Simulation summary

| Formula | Space group | System | Theory | Remark | Surface energy γ [J m⁻²] | lab value |
|---|---|---|---|---|---|---|
| Sb16Se21S3 | P-1 | (1-12) surface | r²SCAN+rVV10 | - | 0.28 | - |
| TlAgMgHgS4 | I-4 | (102) surface | r²SCAN | - | 0.41 | - |
| tetragonal Cr2V | I4/mmm | (110) surface plane | r²SCAN | - | 2.69 | - |
| hexagonal Pt6Sb | P6_3/m | (10-10) surface plane | r²SCAN | - | 1.18 | - |
| tetragonal Pt2PdCo | P4/mmm | (001) surface plane | r²SCAN | - | 1.99 | - |
| rhombohedral CrScO3 | R3c | (0001) surface plane | r²SCAN | may be polar | 1.82 | - |
| tetragonal Zr2Ge | I4/mcm | (321) surface plane | r²SCAN | - | 2.10 | - |
| TaNbC | P3m1 | (01-13) surface | r²SCAN | - | 3.04 | - |
| Rh2O3(II)-type Al2O3 | - | (210) surface plane | r²SCAN | - | 1.75 | Al2O3 (phase not stated): mean surface energy = 0.905 J/m² (polycrystal) |
| trigonal LaO | P-3m1 | (01-11) surface plane | r²SCAN+rVV10 | - | 0.68 | - |
| hexagonal NbKTe2 | P6_3/mmc | (10-14) surface plane | r²SCAN+rVV10 | - | 0.50 | - |
| monoclinic Sb4TeSe5 | P2_1/c | (011) surface plane | r²SCAN+rVV10 | - | 0.23 | - |